Calculated properties

Compound  Space group  Case  Theory  Remark  Result
BiSb3Se2Te4  -  neutral Se vacancy (next to 2 Bi and 4 Sb) in a sheet, 20-atom cell  PBE  -  ionisation energy 4.46 eV
RuAsP  Pmn21  -  MACE-MPA-0 (machine-learned potential)  -  atomic volume 15.8 Å³/atom
Al2ScYN4  Pmm2  -  PBEsol  doubtful  average ε∞ 8.332; polarization-averaged long-wavelength refractive index 2.886
Al2GaInN4(11-20)  P3m1  8.1 Å film  PBEsol  -  ionisation energy 5.46 eV